At the r2SCAN+rVV10 level, a HfH₂(101) [I4/mmm]/ScAl₃N₄(010) [Cm] [wurtzite (11-20)] stack (remark: this method failed a lab check: work of separation) shows a work of separation of 1.73 J/m².
According to r2SCAN+rVV10, P4/nmm ThOTe(001) on P-3m1 SrMg2Sb2(0001) has a work of separation of 0.430 J/m², a shortest distance across of 2.94 Å and an interface dipole of 0.561 eV.
According to r2SCAN+rVV10, Fm-3m InTe(111) on Fm-3m Cu(111) has a work of separation of 1.76 J/m², a shortest distance across of 2.65 Å and a contact potential of -0.854 eV.
According to r2SCAN+rVV10, Fm-3m Au(110) on Fd-3m ZnGa2O4(110), fit 3 (remark: this method failed a lab check: work of separation) has a work of separation of 0.999 J/m².
At the r2SCAN+rVV10 level, a BaZrO₃(100) [Pm3̄m]/ZnSnAs₂(100) [I4̄2d] stack, coincidence cell 2 shows a work of separation of 1.13 J/m², a shortest distance across of 1.99 Å and an interface dipole of -0.865 eV.
According to r2SCAN+rVV10, a LuIr₂(110) [Fd3̄m]/ZrO₂(110) [Pca2₁] stack, coincidence cell 2 (remark: this method failed a lab check: work of separation) has a work of separation of 2.50 J/m².
At the r2SCAN+rVV10 level, a SnSe(100) [Pnma]/AlInP₂(100) [P4̄m2] [zincblende (110)] stack shows a work of separation of 0.408 J/m², a shortest distance across of 2.76 Å and an interface dipole of -0.502 eV.
According to r2SCAN+rVV10, a MoN(112̄0) [P6₃mc]/ZrCl₂(0001) [R3m] stack (remark: this method failed a lab check: work of separation) has a work of separation of 0.514 J/m².
According to r2SCAN+rVV10, a TlSbTe₂(011̄2) [R3̄m]/CdAs₂(100) [I4₁22] stack has a work of separation of 0.645 J/m², a shortest distance across of 2.64 Å and an interface dipole of 0.398 eV.
At the r2SCAN+rVV10 level, Cmcm Nb2B3(010) on F-43m CdS(110) (remark: this method failed a lab check: work of separation) shows a work of separation of 2.07 J/m².
According to r2SCAN+rVV10, Fm-3m Au(111) on P-3m1 Pr2O2S(0001) (remark: this method failed a lab check: work of separation) has a work of separation of 0.865 J/m².
According to r2SCAN+rVV10, a Mg(0001) [P6₃/mmc]/La₂Pd₂O₅(110) [P4₂/m] stack (remark: this method failed a lab check: work of separation) has a work of separation of 2.76 J/m².
At the r2SCAN+rVV10 level, a CaI₂(0001) [P3̄m1]/Ca₃SiO(110) [Pnma] stack shows a work of separation of 0.284 J/m², a shortest distance across of 2.79 Å and an interface dipole of 0.330 eV.
According to r2SCAN+rVV10, a NiSb(101̄0) [P6₃/mmc]/ZnGeN₂(010) [Pna2₁] stack (remark: this method failed a lab check: work of separation) has a work of separation of 0.978 J/m².
At the r2SCAN+rVV10 level, a Sr₃Sn₂O₇(100) [Cmcm]/SrTiO₃(110) [Pm3̄m] stack, coincidence cell 2 shows a work of separation of 0.947 J/m², a shortest distance across of 1.81 Å and an interface dipole of -2.80 eV.
At the r2SCAN+rVV10 level, bilayer Cu2As4S3Cl2 shows a work of separation of 0.386 J/m², a shear stiffness of 19.2 GPa/nm and a gap between the layers' outermost nuclei of 1.09 Å.